Simulation summary

- N hopping along Ge(for Si⁰)-Ge(for Si³⁺)-S(for O) at a rough Si(001)/SiO2 interface (entry 19: Si-Si 2.35 Å, Si-O-Si 140°) at +2.0% strain: PET-MAD (a learned potential) formation energy with the atom's chemical potential taken in crystalline Si -0.258 eV, migration energy 1.93 eV
- diffusion of hydrogen via the O–Si⁴⁺–O pathway around site 1 at the +4.0%-strained SiO2/Si(111) interface (model E, ∠Si–O–Si = 121° and 128°): PET-MAD (a learned potential) formation energy with the atom's chemical potential taken in crystalline Si 0.0291 eV, migration energy 0.995 eV
- interfacial Pb in +3.0%-strained Si(001)/SiO2 (hop path Si⁰→Si³⁺→O, model A, entry #5: r(Si–Si) = 2.33 Å, θ(Si–O–Si) = 131°): HSE06 (CP2K, on a learned potential's structure, mesh: 2) formation energy with the atom's chemical potential taken in crystalline Si 2.61 eV, reaction energy of the hop 0.631 eV
- As diffusion via Ge(Si³⁺ site)→NH(O site)→Si⁴⁺ in Si(111)/SiO2 interface model A (across 33, ∠Si–O–Si = 149°) at a strain of +0.4%: PET-MAD (a learned potential) formation energy with the atom's chemical potential taken in crystalline Si 3.41 eV, reaction energy of the hop 1.01 eV
- Ge hopping along S(for O)-Si⁴⁺-S(for O) in amorphous SiO2, model E (around 31: Si-O-Si 120° and 120°): PET-MAD (a learned potential) formation energy with the atom's chemical potential taken in crystalline Si 2.34 eV, migration energy 1.30 eV
- B hopping along Si¹⁺-O-Si⁴⁺ at a Si(110)/SiO2 interface, model A (across 34: Si-O-Si 164°) at +0.7% strain: r2SCAN (VASP, on a learned potential's structure) formation energy with the atom's chemical potential taken in crystalline Si 1.68 eV, reaction energy of the hop 0.530 eV
- C hopping along Si⁰-Si¹⁺-O at a Si(110)/SiO2 interface, model G (entry 50: Si-Si 2.38 Å, Si-O-Si 150°) at -4.0% strain: PET-MAD (a learned potential) formation energy with the atom's chemical potential taken in crystalline Si 1.32 eV, reaction energy of the hop 2.44 eV
- As jump along Si(0)-Si(2+)-O in model A of the SiO2/Si(111) interface (entry 8, Si-Si bond length 2.41 Å, Si-O-Si bond angle 130°) at an applied strain of -2.0%: HSE06 (VASP, on relaxed structures, arrangements: 3) formation energy with the atom's chemical potential taken in crystalline Si 2.26 eV, reaction energy of the hop 0.873 eV
- silicon migration pathway O–Si(IV)–O at the interface between (001) silicon and SiO2 (model A, around site 29, 148° and 165° Si–O–Si angles): PET-MAD (a learned potential) formation energy with the atom's chemical potential taken in crystalline Si 3.55 eV, reaction energy of the hop 1.36 eV
- Ge hopping along Si¹⁺-Pt(for O)-Si⁴⁺ at a Si(110)/SiO2 interface, model D (across 8: Si-O-Si 128°): PET-MAD (a learned potential) formation energy with the atom's chemical potential taken in crystalline Si 3.69 eV, migration energy 0.177 eV
- Ge migration along O–Si⁴⁺–O at the Si(110)/SiO2 interface (model A, site 8, Si–O–Si angles 129° and 153°): HSE06 formation energy with the atom's chemical potential taken in crystalline Si 3.84 eV, reaction energy of the hop -0.100 eV, migration energy 0.469 eV
- C hopping along CH2(for O)-Ge(for Si⁴⁺)-O at a Si(110)/SiO2 interface, model D (around 18: Si-O-Si 130° and 127°): HSE06 formation energy with the atom's chemical potential taken in crystalline Si -0.0498 eV, reaction energy of the hop 4.18 eV
- Si hopping along Si³⁺-O-Ge(for Si⁴⁺) at a Si(110)/SiO2 interface, model D (across 1: Si-O-Si 115°): PET-MAD (a learned potential) formation energy with the atom's chemical potential taken in crystalline Si 5.31 eV, reaction energy of the hop -2.17 eV
- single Pb migration step along the Si⁰–Ge–O linkage (substitutional Ge at the Si³⁺ position) at the interface of SiO2 with (001) silicon, under an applied strain of +2.5% (structural model A, entry 1, 2.39 Å Si–Si bond, 118° Si–O–Si angle): PET-MAD (a learned potential) formation energy with the atom's chemical potential taken in crystalline Si 2.42 eV, reaction energy of the hop -1.10 eV
- P hopping along O-Si⁴⁺-O in amorphous SiO2 with an oxygen vacancy (around 113: Si-O-Si 148° and 147°): HSE06 formation energy with the atom's chemical potential taken in crystalline Si 3.20 eV, reaction energy of the hop -0.658 eV, migration energy 0.976 eV
- Ge(Si3+ site)-O-Si4+ migration pathway of phosphorus in Si(111)/SiO2 interface structure A (strain -5.0%, across #25, Si-O-Si = 142 deg): PET-MAD (a learned potential) formation energy with the atom's chemical potential taken in crystalline Si 2.45 eV, reaction energy of the hop 1.11 eV